Simulation summary

According to PBE, monoclinic PdNiSi2 (palladium nickel silicide) (space group P2_1/m) has a density of electronic states g(E) within roughly 0.2 eV on either side of the Fermi level of 0.347 states/eV per atom.

According to vdW-DF2, Ga substituting for Ge (site 2 of 2) in Zr3Ge3N8 (space group C2) (1 in 6) has a net spin magnetisation per cell of 1 μB and a largest atomic spin magnetic moment of 0.234 μB.

According to LDA, a (111) slab of Pd (palladium) (15.7 Å film) has a density of electronic states g(E) within roughly 0.2 eV on either side of the Fermi level of 2.157 states/eV per atom.

According to PBEsol, monoclinic VNbO4 (vanadium niobium oxide) (space group P2_1/c) has a formation energy per atom of -2.6 eV/atom.

At the PBE level, Ge-site As (As(Ge)) in hexagonal Ti3Co3Ge2Si (space group P-62m) (25% As) shows a density of electronic states g(E) within roughly 0.4 eV on either side of the Fermi level of 0.792 states/eV per atom and a spin polarisation of the electronic states near the Fermi level of 2.80 %.

At the LDA level, rhombohedral intermetallic CuZr (space group R-3m) shows a density of electronic states g(E) within roughly 0.4 eV on either side of the Fermi level of 1.089 states/eV per atom.

According to BLYP, a sheet of ordered Hf0.5Zr0.5Se2 has a theoretical bandgap energy of 0.6 eV.

According to PBEsol, Si-site Al (Al(Si)) (site 3 of 5) in monoclinic ordered W0.6Mo0.4Si2 (space group C2/m) (10% Al) has a density of electronic states g(E) within roughly 0.4 eV on either side of the Fermi level of 0.209 states/eV per atom.

At the MACE-MPA-0 (machine-learned potential) level, SnPbGe2Se4 (space group P4/mmm) shows an incompressibility of 51 GPa.

According to PBEsol, a (11-20) slab of trigonal HfWC (hafnium tungsten carbide) (space group P3m1) (4.6 Å film) has a density of electronic states g(E) within roughly 0.2 eV on either side of the Fermi level of 0.585 states/eV per atom.

According to HSE06@PBE, a sheet of monoclinic SnPt2S2Se4 (space group C2) (1 layer) has a theoretical bandgap energy of 2.3 eV.

According to PBEsol, a neutral In self-interstitial (In(i)) in cubic In4N3P (space group P-43m) (32-atom cell, from the pure elements) has a defect formation energy of 2.2 eV.